DFT results

According to HSE06, the (Cuᵢ + Ge_Si) complex in c-Si (charge 0, spin 1/2, about C2v symmetry, nucleus: Si with 4 Si at 2.35 to 2.39 Å and 1 Cu at 2.42 Å, 2.42 Å from the atom with the most spin, mean of 2 alike) (remark: probably depends on the cell's size; the isotropic part lacks core polarization) has a weakest principal silicon-29 hyperfine coupling of -28.1 MHz, an intermediate-magnitude principal value of the ²⁹Si hyperfine tensor of -29.3 MHz and a largest-magnitude principal value of the ²⁹Si hyperfine tensor of -29.4 MHz.
According to HSE06, B on C's site next to B on C's site in 3C-SiC (F-43m) (3C polytype, charge -1, spin 1/2, about C2v symmetry, nucleus: Si with 4 C at 1.88 to 1.89 Å, 4.79 Å from the atom with the most spin, mean of 2 alike) (remark: the isotropic part lacks core polarization) has a weakest principal silicon-29 hyperfine coupling of -2.48 MHz, an intermediate-magnitude principal value of the ²⁹Si hyperfine tensor of -2.79 MHz and a largest-magnitude principal value of the ²⁹Si hyperfine tensor of -7.23 MHz.